First-principles data

| crystal | space group | case | functional | remark | result |
|---|---|---|---|---|---|
| CH₃CH₂CH₂CH₃* → CH₃CH₂CH₂CH₂* + H* on Al/Rh-terminated RhAl(110) | - | - | optB88-vdW//rev-vdW-DF2 | not checked against measurements | reaction energy (each species adsorbed separately) 0.38 eV |
| Ni(acac) adsorbed on Al/Ni-terminated NiAl(110) | - | acac: acetylacetonate | rev-vdW-DF2 | - | net Bader charge on the adsorbate -0.88 e; work function change on adsorption (one adsorbate per 0.94 nm²) -1.18 eV; highest harmonic wavenumber of the adsorbate 3109 cm-1 |
| elementary step Al(CH₃CH(CH₂)CH₃)(acac)_ad → Al(acac)_ad + CH₃CH(CH₂)CH₃_ad on the Al/Ir-terminated (110) face of IrAl | - | acac: acetylacetonate | harmonic transition-state theory on rev-vdW-DF2 | this method missed its lab check on barriers | log10 of the forward rate constant in s⁻¹ (200 °C) 3.9; log10 of the forward rate constant in s⁻¹ (300 °C) 5.9; log10 of the forward rate constant in s⁻¹ (400 °C) 7.3; log10 of the backward rate constant in s⁻¹ (300 °C, per site at unit coverages) 4.9 |
| a-InGaZnO (In:Ga:Zn = 5:1:6) | - | O atom (neighbours Ga at 1.86 Å (which has 4 O), Zn at 1.96 Å (4 O), In at 2.15 Å (5 O), Zn at 2.29 Å (4 O); 2.83 Å from the defect) at an O vacancy (charge +2; the missing O was bonded to 1 In, 1 Ga and 2 Zn; nearest metals In at 2.2 Å, Zn at 2.6 Å, Zn at 2.8 Å, Ga at 2.9 Å and Zn at 3.0 Å), broadened by 1 eV, energy scale aligned to the experimental peak of ZnO | r2SCAN with a full core hole | not checked against measurements; a learned potential made the glass; the structure isn't a minimum in HSE06 | peak cross-section of the O K-edge absorption (1st of 3 peaks) 0.95 Mb; peak cross-section of the O K-edge absorption (2nd of 3 peaks) 1.02 Mb; peak cross-section of the O K-edge absorption (3rd of 3 peaks) 0.46 Mb |
| an isolated pair of neutral K and Ga atoms | - | lowest electronic state found, classical scattering by the repulsive part of the potential, K striking Ga at rest, by laboratory energy | scalar-relativistic r2SCAN | not checked against measurements | nuclear stopping cross section (at 156 eV) 262 eV Å²; nuclear stopping cross section (at 468 eV) 448 eV Å²; nuclear stopping cross section (at 1561 eV) 754 eV Å²; nuclear stopping cross section (at 4682 eV) 1110 eV Å² |
| amorphous SiO2 with 4.1 OH per nm² | - | reaction OH* + Si(nBu)(OH)3 → C4H11O3Si* + H2O (Si(nBu)(OH)3 = butyltrihydroxysilane), 1.45 nm² cell | rev-vdW-DF2//r2SCAN+rVV10 | r2SCAN+rVV10 missed its lab check on barriers; one patch of a glass that a learned potential made; the adsorbed and transition states count from slightly different forms of the surface; the reference surface relaxed to a lower form; the slab has a lower form | activation barrier (from the adsorbed state) 1.31 eV |
| hydroxylated monoclinic HfO₂(1̄11) with terminal and bridging OH densities of 2.3 and 2.3 nm⁻² respectively | - | band of the bend of OH bonded to Hf (mixed with the torsion of OH bonded to Hf; the higher in wavenumber of 2 such; one mode per cell) at the reacting site after the step Mo(CO)6 → Mo(CO)5* + CO, supercell cross-section 1.3 nm² | rev-vdW-DF2 | such values missed their lab check in r2SCAN+rVV10; the product may have lower forms | harmonic wavenumber 759 cm-1 |
| AuAl | P21/m | Au vacancy, site of multiplicity 2 and symmetry m, lowest such form found, cell with β = 92° | r2SCAN + dilute-defect thermodynamics | this method missed its lab check on diffusion in compounds | effective (Arrhenius) formation energy at 300 °C (stoichiometric crystal) 0.75 eV; effective (Arrhenius) formation energy at 300 °C (0.2 at.% excess Al) 0.33 eV; effective (Arrhenius) formation energy at 300 °C (0.2 at.% excess Au) 1.31 eV |
| B_Al–Sc_Al defect pair at the (101̄0) 180° domain wall in wurtzite AlN | - | (10-10) IDB*, defect charge q = 0, sites (0.333, 0.667, 0) and (-0.667, -0.333, 0) referred to the non-polar parent structure, wall area per defect 93 Å² | r2SCAN+rVV10 | - | shortest bond of B (at its best place at the wall) 1.60 Å; Bader charge of B (at its best place at the wall) 2.20 e; shortest bond of Sc (at its best place at the wall) 2.00 Å; Bader charge of Sc (at its best place at the wall) 1.89 e; shortest bond of B (in its preferred domain) 1.61 Å; Bader charge of B (in its preferred domain) 2.18 e |
| F atom adsorbed on Ir(111) at a F precoverage of 11.6 nm⁻² | - | cell cross-section 1.03 nm^2 | r2SCAN+rVV10//rev-vdW-DF2 | the same calculation in rev-vdW-DF2 missed its lab check on clean surfaces | adsorption energy (negative if bound) -3.41 eV; change in adsorption energy from the clean surface (positive if weaker) 0.10 eV |
| pristine Ru(0001) | - | reaction C4H9S* + NH3 → BuSH + NH2* at a full inhibitor layer of butanethiol (bound by BuSH → C4H9S* + ½ H2; 5.7 per nm²), A = 1.57 nm², P = 10 Pa | transition-state theory on optB88-vdW//r2SCAN+rVV10 | r2SCAN+rVV10 missed its lab check on layers' densities and losses; a higher saddle may lie on the way; includes a rearrangement of the surface; the loss may only thin the layer | log10 of the net rate per site in s⁻¹, ignoring competing reactions (150 °C) -14.4; log10 of the net rate per site in s⁻¹, ignoring competing reactions (250 °C) -11.2; log10 of the net rate per site in s⁻¹, ignoring competing reactions (350 °C) -9.2; log10 of the net rate per site in s⁻¹, ignoring competing reactions (450 °C) -7.8 |
| dissociative electron attachment to gas-phase POI yielding PO⁻ + I | - | - | r2SCAN-D4//ωB97X-D3(BJ) | not checked against measurements | thermochemical threshold energy at 0 K 1.16 eV |
| Si(111) surface with its remaining dangling bonds terminated by H | - | reaction Si2H6(g) → SiH3* + SiH3* (dissociative adsorption) at two neighbouring top atoms (bare Si and bare Si), periodic surface cell, 1.15 nm² | RPBE//r2SCAN+rVV10 | r2SCAN+rVV10 missed its lab check on barriers | activation barrier (from the adsorbed state) 0.70 eV; transition-state energy (relative to the separated reactants) 0.97 eV; reverse barrier 3.02 eV; overall barrier (largest rise from any state to a later one) 0.97 eV |
| interstitial hydrogen near the interface of SiO₂ with Si₀.₇₅Ge₀.₂₅(110) pseudomorphically strained to Si | - | 0.1-Å depth in Si₀.₇₅Ge₀.₂₅ relative to interface 2, 2 Si first neighbours at q = +1 versus 1 at q = -1 | HSE06 | one site in one model; its depth differs with its charge; this method missed its lab check | effective correlation energy U (charge 0) -0.41 eV |
| AlN (wurtzite), Sc content 33.3% of all cation sites, Sc in alternate (0001) layers only | - | unstrained Al₃₂Sc₁₆N₄₈ supercell | r2SCAN+rVV10 | - | density 3.363 g/cm³; effective polar phonon frequency (perpendicular to c) 609 cm-1; effective polar phonon frequency (along c) 533 cm-1 |
| monoclinic HfO₂, space group P21/c, with Ti substituted on 12.5% of the cation sublattice | - | unstressed, disorder represented by a single Hf₂₈Ti₄O₆₄ quasirandom cell | PBEsol | not checked against measurements | shortest edge of the pseudocubic cell 5.059 Å; middle edge of the pseudocubic cell 5.143 Å; longest edge of the pseudocubic cell 5.247 Å |
| hydrogenated amorphous silicon carbonitride (SiCN:H) with 39% H (modelled as Si36N22C28H54) | - | reaction Si-CH3 + NH3 → Si-NH2 + CH4 of one molecule with one Si-CH3 bond, at one 1.87 Å bond picked for a low transition state, with the attacked Si bonded to 2 N and 2 C, and the leaving C to 3 H and 1 Si at angles of 109°, 110° and 114° to the bond | PBE0-D3(BJ) on r2SCAN+rVV10 geometries | the glass is a bond-switching model | calculated gap of the cell at Γ (before the molecule comes) 5.39 eV; calculated gap of the cell at Γ (with the molecule beside it, before it reacts) 5.42 eV; calculated gap of the cell at Γ (at the transition state) 5.05 eV; calculated gap of the cell at Γ (in the product) 5.38 eV |
| β-Si3N4(0001) with 6.0 NH2 and 6.0 NH per nm² | - | etch step (*N)2(*NH)Si(OCH3) + HF(g) + H2O(g) → (*N)2SiF(OCH3)···*NH2 + H2O(g) (HF adding across the Si-N back bond (to *NH), with H2O as the proton's relay), 1.50 nm² cell | HSE06-D3(BJ)//r2SCAN+rVV10 with a ωB97M-V cluster correction | r2SCAN+rVV10 missed its lab check on barriers | activation barrier (from the adsorbed state) 1.15 eV; transition-state energy (relative to the separated reactants) -0.03 eV; reverse barrier (from an intermediate) 0.53 eV; overall barrier (largest rise from any state to a later one, desorption included) 1.49 eV |
| alpha-aluminum(III) oxide | - | Sb-for-Al substitution (SbAl), charge state +2, free-carrier scattering neglected, directionally averaged | r2SCAN + T-matrix and Boltzmann transport | this method missed its lab check on dopants that give free carriers; the defect's scattering is probably a little low | lattice thermal conductivity at 300 K (1e17 defects/cm³) 39.5 W/(m K); lattice thermal conductivity at 300 K (1e18 defects/cm³) 39.3 W/(m K); lattice thermal conductivity at 300 K (1e19 defects/cm³) 37.6 W/(m K); lattice thermal conductivity at 300 K (1e20 defects/cm³) 28.6 W/(m K); lattice thermal conductivity at 300 K (1e21 defects/cm³) 13.9 W/(m K) |
| wurtzite GaN with 18.8% Zn on the cation sublattice compensated by V_N on 6.25% of N sites | - | fully relaxed, one Ga₃₉Zn₉N₄₅ SQS, uniform switching through the layered hexagonal (P6_3/mmc) structure | PBEsol | the same calculation in r2SCAN+rVV10 missed its lab check; real films switch at far lower fields | intrinsic coercive field from the path's steepest slope (forward) 38.6 MV/cm; intrinsic coercive field from the path's steepest slope (backward) 37.5 MV/cm |
| the reaction Rh(PF3)* → Rh* + PF3* on Rh(211) | - | - | RPBE//rev-vdW-DF2 | no saddle, as the path falls straight to the products | energy of the proposed path's top above the adsorbed reactant 0.15 eV |
| a-InGaZnO (In:Ga:Zn = 1:3:2) | - | O atom (bonded to 2 Ga and 1 Zn; 2.72 Å from the defect) at an O vacancy holding two H (charge +2; as one H on metal and a hydroxyl; the missing O was bonded to 2 Ga and 1 Zn; nearest metals Ga at 1.7 Å, Zn at 1.9 Å, Ga at 2.5 Å, Ga at 3.1 Å and In at 3.5 Å) | r2SCAN | such values missed their lab check; a learned potential made the glass | quadrupole coupling C_Q of ¹⁷O 5.74 MHz; field-gradient asymmetry η 0.67 |
| gas-phase dissociative electron attachment e⁻ + As(iPr)Cl2 → AsCl2 + iPr⁻ | - | - | ωB97M-V//ωB97X-D3(BJ) | not checked against measurements | thermochemical threshold energy at 0 K 2.79 eV |
| hafnium zirconate (HfZrO₄) | No. 65 | Ta-for-Zr substitution (TaZr) | r2SCAN | - | Bader charge of the Ta atom (defect charge +1) 3.07 e; Bader charge of the Ta atom (defect charge 0) 2.68 e |